Computed values

With r²SCAN, we obtain for Hf2Al (P63/mmc) an elastic tensor component C33 of 225.1 GPa, an elastic tensor component C44 of 71.65 GPa, a Poisson's ratio (Voigt–Reuss–Hill average) of 0.263, a longitudinal sound velocity vl (polycrystalline) of 4.382 km s⁻¹, an aggregate shear-wave velocity VS of 2.485 km s⁻¹ and a θD^el of 304.5 K. With GGA-PBEsol, we obtain for LaFeSn3 (I4mm) an elastic tensor component C33 of 122.3 GPa, an elastic tensor component C44 of 28.24 GPa, a Poisson's ratio (Voigt–Reuss–Hill average) of 0.303, a longitudinal sound velocity vl (polycrystalline) of 4.103 km s⁻¹, an aggregate shear-wave velocity VS of 2.182 km s⁻¹ and a θD^el of 254.3 K. Calculations on Al2Te5 (I4/m) with GGA-PBEsol yield an elastic tensor component C33 of 68.43 GPa, an elastic tensor component C44 of 17.82 GPa, a Poisson's ratio (Voigt–Reuss–Hill average) of 0.163, a longitudinal sound velocity vl (polycrystalline) of 2.991 km s⁻¹, an aggregate shear-wave velocity VS of 1.899 km s⁻¹ and a θD^el of 199.0 K. With GGA-PBEsol, we obtain for CaNiCu4 (P-6m2) an elastic tensor component C33 of 230.9 GPa, an elastic tensor component C44 of 57.88 GPa and a Poisson's ratio (Voigt–Reuss–Hill average) of 0.293.